DFT results

cubic BaNi3P3 (Pm-3n) by r2SCAN meta-GGA => interband ε2 at 3 eV 3.5, interband ε2 at 5 eV 8.0
orthorhombic Sr5LaAg6 (Immm) by r2SCAN meta-GGA => interband ε2 at 3 eV 6.6, interband ε2 at 5 eV 4.1
orthorhombic CoPd2S4 (Imma) by r2SCAN meta-GGA => interband ε2 at 3 eV 13, interband ε2 at 5 eV 3.5
NbSe3 (P21/m) by r2SCAN+rVV10 => interband ε2 at 0.5 eV 9.6, interband ε2 at 0.75 eV 6.7, interband ε2 at 1 eV 7.5, interband ε2 at 1.25 eV 6.3, interband ε2 at 1.5 eV 7.1, interband ε2 at 2 eV 9.7
orthorhombic Er2ReC2 (Pnma) by r2SCAN meta-GGA => interband ε2 at 0.5 eV 24, interband ε2 at 0.75 eV 19, interband ε2 at 1 eV 16, interband ε2 at 1.25 eV 15, interband ε2 at 1.5 eV 19, interband ε2 at 2 eV 14
orthorhombic BaPdGa3 (Cmcm) by r2SCAN meta-GGA => interband ε2 at 0.5 eV 72, interband ε2 at 0.75 eV 51, interband ε2 at 1 eV 37, interband ε2 at 1.25 eV 33, interband ε2 at 1.5 eV 24, interband ε2 at 2 eV 14
orthorhombic CaPt2Al4 (Pnma) by r2SCAN meta-GGA => interband ε2 at 3 eV 7.6, interband ε2 at 5 eV 7.2
tetragonal SmCoGa5 (P4/mmm) by r2SCAN meta-GGA => interband ε2 at 3 eV 22, interband ε2 at 5 eV 7.7
monoclinic Hf4Rh2In5 (P2/m) by r2SCAN meta-GGA => interband ε2 at 3 eV 16, interband ε2 at 5 eV 12
rhombohedral Sc2Cu2Zn15 (R-3m) by r2SCAN meta-GGA => interband ε2 at 0.5 eV 142, interband ε2 at 0.75 eV 63, interband ε2 at 1 eV 34, interband ε2 at 1.25 eV 25, interband ε2 at 1.5 eV 20, interband ε2 at 2 eV 18
monoclinic Ca6CuN (C2/m) by r2SCAN+rVV10 => interband ε2 at 3 eV 3.8, interband ε2 at 5 eV 2.3
orthorhombic SrPt5Si3 (Cmcm) by r2SCAN meta-GGA => interband ε2 at 0.5 eV 48, interband ε2 at 0.75 eV 33, interband ε2 at 1 eV 27, interband ε2 at 1.25 eV 22, interband ε2 at 1.5 eV 21, interband ε2 at 2 eV 19
tetragonal LaNiRuAs2 (P4/nmm) by r2SCAN meta-GGA => interband ε2 at 3 eV 13, interband ε2 at 5 eV 9.6
tetragonal Sr2Ag3AlGe4 (P-4m2) by r2SCAN meta-GGA => interband ε2 at 0.5 eV 41, interband ε2 at 0.75 eV 26, interband ε2 at 1 eV 17, interband ε2 at 1.25 eV 10, interband ε2 at 1.5 eV 8.3, interband ε2 at 2 eV 14
orthorhombic La2AuN (Pnma) by r2SCAN+rVV10 => interband ε2 at 3 eV 6.7, interband ε2 at 5 eV 8.8
DyIrGe (Pnma) by r2SCAN meta-GGA => interband ε2 at 3 eV 14, interband ε2 at 5 eV 9.4
tetragonal Rh2PtZn (I-4m2) by r2SCAN meta-GGA => interband ε2 at 3 eV 18, interband ε2 at 5 eV 6.4
hexagonal Hf6Ga2Al (P-62m) by r2SCAN meta-GGA => interband ε2 at 3 eV 11, interband ε2 at 5 eV 11
Zr8CN2 (C2/m) by r2SCAN meta-GGA => interband ε2 at 0.5 eV 72, interband ε2 at 0.75 eV 46, interband ε2 at 1 eV 33, interband ε2 at 1.25 eV 24, interband ε2 at 1.5 eV 21, interband ε2 at 2 eV 18
orthorhombic HfTi5Fe6 (Cmmm) by r2SCAN meta-GGA => interband ε2 at 3 eV 33, interband ε2 at 5 eV 12
cubic CoPd6Cu (Fm-3m) by r2SCAN meta-GGA => interband ε2 at 0.5 eV 101, interband ε2 at 0.75 eV 65, interband ε2 at 1 eV 42, interband ε2 at 1.25 eV 32, interband ε2 at 1.5 eV 26, interband ε2 at 2 eV 18
tetragonal MgTa2Co2 (P4/mbm) by r2SCAN meta-GGA => interband ε2 at 3 eV 22, interband ε2 at 5 eV 11
tetragonal MgPd6Pt (P4/mmm) by r2SCAN meta-GGA => interband ε2 at 3 eV 11, interband ε2 at 5 eV 5.1
Ti2MoPt (P4/mmm) by r2SCAN meta-GGA => interband ε2 at 3 eV 18, interband ε2 at 5 eV 12